Calculated properties

Within SevenNet-0 (machine-learned potential), CuInSbS$_4$ (Imma, No. 74) is found to have a formation energy of -0.32 eV atom⁻¹. Ti$_8$Ni intermetallic (I4/mmm, No. 139) was studied in DFT (PBEsol), where its formation energy equals -0.02 eV atom⁻¹. Within SevenNet-0 (machine-learned potential), yttrium gadolinium scandium sulfide (Y$_2$GdScS$_6$) (C2/m, No. 12) is found to have a formation energy of -2.03 eV atom⁻¹. Within r2SCAN+D3(BJ), lithium bismuth selenide (Li$_3$BiSe$_4$) (I$\bar{4}$2m, No. 121) is found to have a formation energy of -0.80 eV atom⁻¹. Within DFT-LDA, RhCuAl$_4$ intermetallic (C2/m, No. 12) is found to have a formation energy of -0.43 eV atom⁻¹. Within DFT (PBEsol), Mg$_2$Cd$_3$Se$_4$Te (Imm2, No. 44) is found to have a formation energy of -0.75 eV atom⁻¹. Within MACE-MPA-0 (machine-learned potential), cobalt iridium nickel silicide (CoIrNiSi$_6$) (P3m1, No. 156) is found to have a formation energy of -0.45 eV atom⁻¹. platinum copper oxide (PtCuO$_2$) (R$\bar{3}$m, No. 166) was studied in r2SCAN meta-GGA (remark: doubtful), where its formation energy equals -0.59 eV atom⁻¹. Within rev-vdW-DF2, CoSCl (C2/m) is found to have a formation energy of -0.70 eV atom⁻¹. Within r2SCAN meta-GGA, gadolinium yttrium arsenide (GdYAs$_2$) (R$\bar{3}$m, No. 166) (remark: doubtful: it includes the strain energy of another functional's geometry) is found to have a formation energy of -1.79 eV atom⁻¹. indium gallium aluminum telluride (InGaAlTe$_4$) (P$\bar{4}$, No. 81) (P$\bar{4}$-ordered, unlike-pair fraction 67%) was studied in MACE-MPA-0 (machine-learned potential) (remark: doubtful), where its formation energy equals -0.36 eV atom⁻¹. Within r2SCAN meta-GGA, MgRh2CoC (P4/mmm) is found to have a formation energy of -0.21 eV atom⁻¹. Within DFT-LDA, CrSi (P213) (remark: doubtful: it includes the strain energy of another functional's geometry) is found to have a formation energy of -0.35 eV atom⁻¹. In experiments on CrSi (P213), the formation enthalpy is -0.275 eV/atom (298 K). Within MACE-MPA-0 (machine-learned potential), HgMg$_3$S$_2$Te$_2$ (R3m, No. 160) is found to have a formation energy of -0.89 eV atom⁻¹. AlYCu2 (Fm-3m) was studied in OFR2, where its formation energy equals -0.35 eV atom⁻¹. Within HSE06 hybrid DFT, SnTiF6 (Fm-3m) (remark: doubtful: it includes the strain energy of another functional's geometry) is found to have a formation energy of -3.11 eV atom⁻¹. Mo$_4$Ru$_5$Al intermetallic (P4/mmm, No. 123) was studied in PET-OMat-S (machine-learned potential), where its formation energy equals -0.07 eV atom⁻¹. WRhPtPd (P4mm) was studied in DFT (PBEsol), where its formation energy equals -0.20 eV atom⁻¹. Within RPA@r2SCAN, Mo$_4$GaC$_2$P (P$\bar{6}$m2, No. 187) is found to have a formation energy of -0.18 eV atom⁻¹. InSbSSe$_2$ (P3m1, No. 156) was studied in r2SCAN meta-GGA (remark: doubtful: it includes the strain energy of another functional's geometry), where its formation energy equals -0.48 eV atom⁻¹. silver cadmium aluminum sulfide (AgCd$_2$AlS$_4$) (I$\bar{4}$2m, No. 121) was studied in r2SCAN meta-GGA, where its formation energy equals -0.86 eV atom⁻¹. Within PET-OMat-S (machine-learned potential), molybdenum manganese gallium carbide (MoMnGaC) (P$\bar{3}$m1, No. 164) is found to have a formation energy of -0.16 eV atom⁻¹. Within DFT-LDA, Zr8FeCoZn2 (I4/mmm) (remark: doubtful: it includes the strain energy of another functional's geometry) is found to have a formation energy of -0.20 eV atom⁻¹. BaZnS2O8 (P-3) was studied in MACE-MPA-0 (machine-learned potential), where its formation energy equals -1.98 eV atom⁻¹.